Computed values

harmonic transition-state theory on rev-vdW-DF2 predicts that the bond scission of adsorbed CH$_{3}$CHCH$_{2}$ that gives CH$_{3}$CCH$_{2}$* and H* on copper (111) (remark: this method missed its lab check on barriers) has a log₁₀ of the forward rate constant k$_{f}$ (s⁻¹) at 200 °C of -0.3, a log₁₀ of the forward rate constant k$_{f}$ (s⁻¹) at 300 °C of 2.0, a log₁₀ of the forward rate constant k$_{f}$ (s⁻¹) at 400 °C of 3.7, a log10(k$_{rev}$/s⁻¹) at 300 °C, per site at unit coverages of 8.4 and a log10 of the probability of reaction per surface impingement from the gas at 300 °C of -10.8.

DFT-PBEsol predicts that wz-Al$_{0.75}$Sc$_{0.25}$N containing substitutional C and O at anion-site fractions of 2.08% and 2.08%, respectively (cell and ions relaxed to zero stress, one Al$_{36}$Sc$_{12}$CN$_{46}$O SQS cell, single ferroelectric domain) (remark: not checked against measurements) has a C11 of 313 GPa, a C12 of 149 GPa, a C13 of 126 GPa, a C33 of 216 GPa and a C44 of 101 GPa.

r2SCAN+rVV10//rev-vdW-DF2 predicts that the reaction SiI* + H* → HI* + Si* on Si-terminated tetragonal MoSi$_{2}$(112) (remark: not checked against measurements; the surface itself rearranges) has an energy change of the surface reaction, each species adsorbed on its own of 1.45 eV.

rev-vdW-DF2 gives CH3F adsorbed on Mo(110) a shortest F-Mo distance (adsorbate F, surface Mo) of 2.42 Å, a longest C-H bond length in the adsorbate of 1.10 Å and an internal C-F bond length of the adsorbate of 1.43 Å.

PBE0-D3(BJ)/SMD//B3LYP-D4 gives the reaction H$_{2}$O$_{2}$ + Si(OH)(GeH$_{3}$)$_{2}$(SiH$_{3}$) → H$_{2}$O + Si(OH)(GeH$_{3}$)$_{2}$(OSiH$_{3}$) in aqueous solution (solutes in molecular (undissociated) form, 1 M in pure water, implicit solvation only) (remark: checked against only a few measurements) a ΔG at 25 °C of -490.8 kJ mol⁻¹.

r2SCAN+rVV10//rev-vdW-DF2 predicts that the reaction Ta(N(CH3)2)2(NH2)* → Ta(HN(CH3)2)(N(CH3)2)(NH)* on N-terminated ε-TaN(10-11) (remark: the same calculation in rev-vdW-DF2 missed its lab check) has a transition-state energy relative to the adsorbed reactant of 1.16 eV.

rev-vdW-DF2 on r2SCAN+rVV10 geometries gives lone antimony atom on a free-standing one-layer 1T-PtS$_{2}$ membrane with two S vacancies, one in each face and as near each other as possible (remark: not checked against measurements; the empty opening is metastable; leaving the opening costs more) an energy barrier for passing through the monolayer from the landing site of 1.73 eV.

r2SCAN-D4//ωB97X-D3(BJ) predicts that the gas-phase dissociation MoCp2Me2 → MoCpMe2 + Cp (remark: not checked against measurements; a ground state's spin is unsure) has a 0 K bond dissociation energy of 3.43 eV.

r2SCAN ΔSCF on r2SCAN+rVV10 geometries gives an N atom (in C8H25HfN4; bonded to H, 2 C and Hf) of reacted Hf(NMe2)4 (turned into C8H25HfN4 (with H from the slab, on O and Ti)) on OH-terminated anatase TiO$_{2}$(001) (4.7 terminal OH nm⁻²) (adsorbed at a surface density of 0.78 × 10¹⁴ per cm²) (remark: its lab check passed, but had no case like this; the real surface's full reconstruction is left out; other products may be lower) a binding energy E$_{b}$ of the nitrogen 1s level with respect to the vacuum level of the surface without adsorbates (calibrated to one measured line) of 405.10 eV.

ωB97M-V/SMD//B3LYP-D4 gives the second intermediate in the aqueous cleavage of the W-O bond of WO2(OH)-OWO2OH (a cluster model of WO3) by HF with H3O⁺ (3 further explicit waters, etchant at 1 mol/L, its parts already together, a path on which the metal first binds the new group; at this point: with the bond whole and a new group other than water on the metal) a bond order (Wiberg) of the W–O linkage to the departing fragment of 0.55, a partial charge on the central W from IAO population analysis of 2.13 e, an IAO charge on the leaving O of -0.79 e and a Wiberg bond order of the new W–F bond of 0.65.

transition-state theory on optB88-vdW//r2SCAN+rVV10 gives tetraisopropoxohafnium adsorbed on a full inhibitor layer of acetylacetone (enol) (bound by Hacac + NH2* → C5H7O2* + NH3; 3.4 per nm²), less one molecule per cell, on a-Si$_{3}$N$_{4}$ surface bearing 4.3 NH$_{2}$ groups and 4.3 NH groups per nm² (in-plane cell area 1.16 nm²) (remark: not checked against measurements; crowded by its periodic images; one patch of a glass that a learned potential made; the slab has a lower form; with estimated vibrations) an Arrhenius activation energy for molecular desorption (250 °C) of 1.55 eV, a log10 of the rate constant for non-dissociative desorption in s⁻¹ at 150 °C of 4.7, a log10 of the rate constant for non-dissociative desorption in s⁻¹ at 250 °C of 8.2 and a log10 of the rate constant for non-dissociative desorption in s⁻¹ at 350 °C of 10.6.

ωB97M-V/SMD//B3LYP-D4 with 12 explicit outer waters predicts that the aqueous equilibrium [Hf(OH)2(H2O)6]²⁺ + HSO4⁻ + H⁺ ⇌ [Hf(SO4)(H2O)7]²⁺ + H2O (ligand, in any protonation state: sulfate) (remark: not checked against measurements, and ωB97M-V/SMD's mean absolute error on binding constants is 1.8 log units) has a log10 equilibrium constant (25 °C) of 9.3 and a standard reaction free energy ΔG° at 25 °C of -52.8 kJ mol⁻¹.